First-principles data

TiCuAg2S4 (I-42m), neutral Ti vacancy (VTi), 40-atom simulation cell | PBEsol (remark: doubtful: the average over energy may be far from the value at the Fermi level itself, and can even change the other way) | density of states N(E) averaged over approximately EF ± 0.4 eV 0.562 states/eV per atom
AuRbCsP (P21/m) | r2SCAN+rVV10 | computed max. energy gap near EF 0.901 eV | computed gap between the highest occupied and lowest unoccupied levels 0.901 eV
ZrCu2S3 (P21/m) | BEEF-vdW (remark: doubtful) | hole effective mass (harmonic mean over directions) 1.093 m₀
Al3GaHf2 (R-3m), Sc on the Hf site (ScHf), substituted fraction x = 1/8 | LDA (remark: doubtful: it includes the strain energy of another functional's geometry) | substitution energy -0.2 eV
CaHSBr (P63mc), Cl substituting for Br, 1 in 18 | LDA (remark: doubtful: it includes the strain energy of another functional's geometry) | substitution energy -0.2 eV
NaBeP (P-6m2), (11-20) surface, 20.1 Å film | LDA | electron affinity 3.7 eV
La2Mg (Cmcm) | PBEsol | V/N 32 A^3/atom
Hf5Se9Te (P3m1), Sb on the Se site (SbSe) (site 1 of 9), substituted fraction x = 1/27 | r²SCAN | density of states N(E) averaged over approximately EF ± 0.4 eV 0.173 states/eV per atom
W2S2TeSe (Imm2) | PET-MAD-S 1.6+D3(BJ) (machine-learned potential) | V/N 21 A^3/atom
Sc4MgCaO8 (R3m), Zr on the Sc site (ZrSc) (4-fold site), substituted fraction x = 1/16 | HSE06 (remark: doubtful: it includes the strain energy of another functional's geometry) | substitution energy 2.5 eV
Nb3Bi (Pm-3n) | MS2 | density of states N(E) averaged over approximately EF ± 0.4 eV 0.618 states/eV per atom
MgCa4(001) slab (I4/m), film 10.0 angstroms in thickness | LDA | vacuum work function 2.9 eV
YScCu (I4mm), (110) surface, 7.0 Å film | r²SCAN | surface energy 1.1 J m⁻²
TiPd2Sb (P4/mmm), Ge substituting for Sb, 1 in 8 | r²SCAN | density of states N(E) averaged over approximately EF ± 0.4 eV 0.692 states/eV per atom
Al2Ga2NP3 (P3m1) | HSE06 | computed max. energy gap near EF 0.913 eV | computed gap between the highest occupied and lowest unoccupied levels 0.913 eV
BiIn4Te3 (I4/mmm), neutral Te vacancy (VTe) (site 2 of 2), 32-atom simulation cell | HISS | density of states N(E) averaged over approximately EF ± 0.4 eV 0.309 states/eV per atom
AlBa2SiP (P21/m) | PBEsol (remark: without LO-TO splitting) | highest-frequency Γ mode without LO–TO splitting 450 cm⁻¹
ScHCl (R-3m) | HSE06+D3(BJ) | density of states N(E) averaged over approximately EF ± 0.2 eV 0.159 states/eV per atom
Ga6P5Sb (Cm), neutral antisite Ga on the P sublattice (GaP) (site 3 of 3), 36-atom simulation cell | r²SCAN | average outward movement of the atoms coordinating the defect site 0.047 Å | displacement d_max of the most displaced host atom 0.226 Å
HfNb3O8 (R-3m), N substituting for O (site 1 of 4), 12.5% N | PBEsol (remark: doubtful: the average over energy may be far from the value at the Fermi level itself, and can even change the other way) | density of states N(E) averaged over approximately EF ± 0.4 eV 0.730 states/eV per atom
Rb2CuVS4 (Fddd) | HSE12s | computed energy gap 2.5 eV
Y2C, thin film exposing the (10-11) face, ~9 Å thick, outermost Y replaced by Sc | WC | density of states N(E) averaged over approximately EF ± 0.2 eV 0.983 states/eV per atom
RbRuCl6 (R-3m) | r2SCAN-L | highest spin magnetic moment among all atomic sites 1.897 Bohr magnetons
BiZnMg, neutral Zn vacancy (VZn) in a sheet, vs. pure elements, 24 atoms/cell | PBEsol | defect formation enthalpy ΔHf -0.2 eV
Hf2SrN3 (C2/m), F on the N site (FN) (4-fold site), substituted fraction x = 1/15 | SG4 | density of states N(E) averaged over approximately EF ± 0.4 eV 0.262 states/eV per atom
laitakarite (Bi4Se3), Lu on the Bi site (LuBi) (3-fold site), substituted fraction x = 1/16 | BEEF-vdW | substitution energy -0.5 eV
CoMn2V(110) slab (Fm-3m), film 4.0 angstroms in thickness | LDA (remark: doubtful) | computed energy gap 0.0 eV
Al3Ga2BAs6 (Pm) | HSE06 | computed max. energy gap near EF 1.317 eV | computed gap between the highest occupied and lowest unoccupied levels 1.317 eV
MoV2TiO10 (P4), neutral F interstitial (F_i), 28-atom simulation cell | r²SCAN | displacement d_max of the most displaced host atom 2.690 Å
AlRh4Mn2Si (P4/mmm) | PBEsol | density of states N(E) averaged over approximately EF ± 0.4 eV 0.361 states/eV per atom | spin polarization around the Fermi energy 49.65 % | highest spin magnetic moment among all atomic sites 3.584 Bohr magnetons | magnetocrystalline anisotropy energy (positive for an easy axis) 0.008 meV/atom | MCA energy density (+ easy axis, − easy plane) 0.102 MJ/m³ | mL (most magnetic element) 0.021 Bohr magnetons
Ir3Ru (I4/mmm) | HSE06 | density of states N(E) averaged over approximately EF ± 0.4 eV 0.650 states/eV per atom
SnSe (Cc) | HSE06 | computed energy gap 1.0 eV; vs observed: SnSe (Pnma): band gap = 0.9 eV (approximate)